Q: What does r2SCAN+rVV10 give for the reaction Al* + 3 F* + 2 CO(g) → Al vacancy + AlF3(CO)2(g) at a top Al atom (originally bonded to 6 F) on α-AlF3(01-12) at its sixfold-coordinated site (surface unit cell of 1.92 nm²) (remark: not checked against measurements)?
A: The energy of the overall reaction per atom removed is 4.59 eV.

Task: estimate the r2SCAN+rVV10 result for the reaction Ga* + 3 F* + Ga(NMe2)3(g) → Ga vacancy + GaF2(NMe2)(g) + GaF(NMe2)2(g) at a top Ga atom (originally bonded to 6 F) on sixfold-coordinated site on GaF3(01-12) (surface unit cell of 2.01 nm²) (remark: this method missed its lab check on which materials etch).
Answer: energy of the overall reaction per atom removed 4.17 eV

Q: What does ωB97M-V//r2SCAN+rVV10 give for the reaction Zr* + 4 F* + 2 SiCl4(g) → Zr vacancy + ZrF2Cl2(g) + 2 SiFCl3(g) at a top Zr atom (originally bonded to 6 F; already out on the surface, 6.4 Å from its lattice site) on fluorinated monoclinic ZrO2(-111), with 18.0 F per nm² (in a rebuilt form of the surface, 1.33 nm² cell) (remark: r2SCAN+rVV10 missed its lab check on which materials etch; the surface has many rebuilt forms, and lower ones may exist; the surface is metastable, as it has a lower form)?
A: The energy of the overall reaction per atom removed is 1.93 eV.

Task: estimate the rev-vdW-DF2//r2SCAN+rVV10 result for the reaction Y* + 3 Htfac(g) → Y vacancy holding 3 H + Y(tfac)3(g) (tfac = trifluoroacetylacetonate) at a top Y atom (originally bonded to 5 O) on bare bixbyite Y2O3(111) (1.94 nm² cell) (remark: r2SCAN+rVV10 missed its lab check on which materials etch).
Answer: energy of the overall reaction per atom removed -1.63 eV